Calculated properties

MgCuP (Pnma), shear strain of +4.5% between the [100] and [001] directions by PBEsol => strain energy 5.371 meV/atom, shear stress 2.633 GPa
HfZr3S8 (Pmm2) by revPBE (remark: doubtful: it includes the strain energy of another functional's geometry) => formation enthalpy -1.23 eV per atom
VSeS (P-6m2), same cell size and shape as MoSeS by PBE => theoretical band gap 0.00 eV
TlScSSe (R3m) by PBEsol => theoretical direct gap E<sub>g</sub>,dir 1.208 eV
CdZnNbVO<sub>7</sub> (P1), biaxial ε<sub>∥</sub> = -1%, (001) plane by CHGNet 0.3.0 (machine-learned potential) => strain energy 1.011 meV/atom, mean biaxial stress (tension positive) -1.081 GPa
Mg3PH3 (Pm-3m) by PBEsol => compression modulus 54 GPa
Li3FeN2 (Ibam) by LDA (VWN) => net spin moment 0.05 μ_B/atom
anti-Ruddlesden-Popper Sr<sub>4</sub>P<sub>2</sub>O by HSE06@PBE => theoretical band gap 2.04 eV